DFT results

Calculations on ordered Sc<sub>2</sub>Ga<sub>0.5</sub>Al<sub>0.5</sub>N (P-6m2) with r²SCAN yield a perceptual lightness L* of 75, a colour parameter a* of -6, a CIELAB b* of 3 and a C* value in CIELAB color space of 6.
With r²SCAN, we obtain for Mg<sub>3</sub>Rh<sub>2</sub>IrIn<sub>3</sub> (P-62m) a perceptual lightness L* of 76, a colour parameter a* of -4, a CIELAB b* of 7 and a C* value in CIELAB color space of 8.
With r²SCAN, we obtain for ZrAgZn (C2/m) a perceptual lightness L* of 79, a colour parameter a* of 0.00, a CIELAB b* of 2 and a C* value in CIELAB color space of 2.
Calculations on LaPt<sub>3</sub>Zn<sub>2</sub> (P6/mmm) with r²SCAN yield a perceptual lightness L* of 80, a colour parameter a* of 1, a CIELAB b* of -3 and a C* value in CIELAB color space of 4.
Calculations on MgPd<sub>8</sub>Sn<sub>2</sub> (Immm) with r²SCAN yield a perceptual lightness L* of 82, a colour parameter a* of -1, a CIELAB b* of 3 and a C* value in CIELAB color space of 3.
With r²SCAN, we obtain for SrCo<sub>4</sub>Ge<sub>6</sub> (I-42m) a perceptual lightness L* of 79, a colour parameter a* of -2, a CIELAB b* of 4 and a C* value in CIELAB color space of 4.
Calculations on B2 TiCo with r²SCAN yield a perceptual lightness L* of 75, a colour parameter a* of 2, a CIELAB b* of -6 and a C* value in CIELAB color space of 6.
Calculations on Pt<sub>3</sub>Zn<sub>2</sub> (P4/mmm) with r²SCAN yield a perceptual lightness L* of 82, a colour parameter a* of 0.00, a CIELAB b* of 5 and a C* value in CIELAB color space of 5.
Calculations on ordered Hf<sub>2</sub>In<sub>0.5</sub>Al<sub>0.5</sub>C (P-3m1) with r²SCAN yield a perceptual lightness L* of 73, a colour parameter a* of 4, a CIELAB b* of 1 and a C* value in CIELAB color space of 4.
With r²SCAN, we obtain for YRuAl5 (P4/mmm) a perceptual lightness L* of 76, a colour parameter a* of 2, a CIELAB b* of 3 and a C* value in CIELAB color space of 3.
Calculations on alpha-scandium with r²SCAN yield a perceptual lightness L* of 78, a colour parameter a* of 2, a CIELAB b* of -4 and a C* value in CIELAB color space of 4.
Calculations on Al<sub>5</sub>Ge (Cmmm) with r²SCAN yield a perceptual lightness L* of 96, a colour parameter a* of 0.00, a CIELAB b* of -1 and a C* value in CIELAB color space of 1.
Calculations on ScZrSb<sub>2</sub> (I4<sub>1</sub>/amd) with r2SCAN+rVV10 yield a perceptual lightness L* of 71, a colour parameter a* of 0.00, a CIELAB b* of -4 and a C* value in CIELAB color space of 4.
Calculations on Ca<sub>5</sub>Au<sub>5</sub>Zn<sub>2</sub> (C2/m) with r²SCAN yield a perceptual lightness L* of 81, a colour parameter a* of 2, a CIELAB b* of 4 and a C* value in CIELAB color space of 5.
Calculations on ScPtGa<sub>5</sub> (P4/mmm) with r²SCAN yield a perceptual lightness L* of 82, a colour parameter a* of -2, a CIELAB b* of 2 and a C* value in CIELAB color space of 3.
Calculations on YMg2Al9 (R-3m) with r²SCAN yield a perceptual lightness L* of 90, a colour parameter a* of -1, a CIELAB b* of -1 and a C* value in CIELAB color space of 1.